Y2HfO5 in Cmcm, ion: H, by: interstitial, directions: 1; r2SCAN (on a learned potential's structures, which DFT didn't relax again where its forces were small, with any size correction from that potential's own relaxations); lowest energy barrier for long-range migration of interstitial H: 0.47 eV